DFT results

amorphous Zn2SiO4, reaction Zn-O + H2 → Zn-H + H-O of one molecule with one Zn-O bond, at one 2.01 Å bond picked for a low product, with the attacked Zn bonded to 5 O, and the leaving O to 1 Si and 2 Zn at angles of 95° and 140° to the bond / r2SCAN+rVV10 (remark: this method missed its lab check on reaction energies; a learned potential made the glass; other bonds change too; the search is unsure in glasses with a metal; reducing the cations instead may be far more favourable) / reaction energy (from the free gas and the empty glass, negative if favourable) -0.67 eV